First-principles data

Q: What does hybrid DFT (HSE06) give for TlCuOsBr6 (space group P312)?
A: The theoretical band gap is 0.45 eV.